Calculated properties

When the reaction [C4H9S]* + HfCl4 → Cl* + [C4H9S]HfCl3 at a full inhibitor layer of butanethiol (bound by BuSH + OH* → C4H9S* + H2O; 4.1 per nm²) on amorphous MoO3, OH coverage 4.1 nm⁻² (native MoOx model) (1.46 nm² cell, gas at 10 Pa) is calculated with transition-state theory on optB88-vdW//r2SCAN+rVV10 (remark: not checked against measurements; from a constrained structure, not a true saddle; one patch of a glass that a learned potential made; the products lie above the transition state; the separated products may be too high; with estimated vibrations), the log10 of the net rate per site in s⁻¹, ignoring competing reactions (150 °C) is -6.9, the log10 of the net rate per site in s⁻¹, ignoring competing reactions (250 °C) is -5.6 and the log10 of the net rate per site in s⁻¹, ignoring competing reactions (350 °C) is -4.8.